Simulation summary

Compound & Symmetry & System & Functional & Remark & Result \\
\hline
rhombohedral Nb3Ta2TiC3 & R3 & - & r²SCAN+D3(BJ) & - & density of states within about 0.4 eV of the Fermi level 0.499 states/eV per atom \\
triclinic Ga6As4PSb & P1 & - & HSE06 hybrid DFT & - & density 5.099 g/cm³; mean distance to the nearest neighbour 2.438 Å; lattice constant a 6.999 Å; lattice constant b 7.002 Å; lattice constant c 7.072 Å; mean distance from P to its 4 nearest neighbours 2.404 Å \\
DyAl3 & Pm-3m & - & mBEEF & - & density of states within about 0.2 eV of the Fermi level 1.674 states/eV per atom; mean Fermi velocity 1.747 10⁵ m/s; spin polarisation near the Fermi level -82.80 %; largest spin moment on one atom 4.371 μB \\
ReSeTe & F-43m & (001) surface, 15.3 Å film & HISS+SOC & - & calculated band gap 0.0 eV \\
CV2 & P-3m1 & O substituting for C, 1 in 9 & HSE06 hybrid DFT & doubtful: it includes the strain energy of another functional's geometry & substitution energy -1.9 eV \\
SnCaO3 & - & (110)-oriented film, around 12 Å in thickness, indices relative to the ordered structure's axes, outermost Ca exchanged for Pb & DFT-LDA & - & calculated band gap 2.0 eV \\
Pt5Se9Te & Cm & sheet, 2 layers & r²SCAN+D3(BJ) & - & mean distance to the nearest neighbour 2.517 Å; height between the outermost atoms 8.312 Å; mean spacing of the layers 5.440 Å \\
orthorhombic Cr4FeMgO8 & Imm2 & neutral O vacancy (site 2 of 4), 28-atom supercell & HSEsol & - & net spin moment of the cell 8 μB; largest spin moment on one atom 3.451 μB \\
Ti2Ru3Sb2 & R3m & Pb substituting for Sb (11-fold site), 1 in 14 & GGA-PBEsol & - & substitution energy 1.5 eV \\
orthorhombic Zn3AgAu4Ba2 & C222 & K dopant on a Ba site, 1/6 substitution & r2SCAN meta-GGA & - & lattice constant a 6.658 Å; lattice constant b 6.729 Å; lattice constant c 10.27 Å; mean distance from the doped site to its 18 nearest neighbours 3.560 Å; change in volume per atom -0.657 % \\
trigonal NiSe & P-3m1 & neutral Ni vacancy, 36-atom supercell & PBEsol+DMFT & - & largest lasting moment of a d shell in the paramagnet 0.116 μB; largest instantaneous moment of a d shell 1.092 μB \\
monoclinic ordered BiSbSTe1.5Se0.5 & Cm & - & SCAN & doubtful: it includes the strain energy of another functional's geometry & energy of formation -0.2 eV/atom \\
A15 PtTa3 & - & - & GGA-PBEsol & doubtful: the average over energy may be far from the value at the Fermi level itself, and can even change the other way & density of states within about 0.4 eV of the Fermi level 0.979 states/eV per atom \\
monoclinic In3Ag8 & C2/m & - & r²SCAN+D3(BJ)-ATM & - & density of states within about 0.4 eV of the Fermi level 0.261 states/eV per atom \\
orthorhombic GaInSe3 & Cmc2_1 & 2D form, layer count 2 & rVV10 & - & mean electron mass 0.12 m_e \\
MgSiO3 post-perovskite & - & Bi dopant on a Si site, 25% Bi doping & DFT-LDA & - & net spin moment of the cell 1 μB; largest spin moment on one atom 0.367 μB \\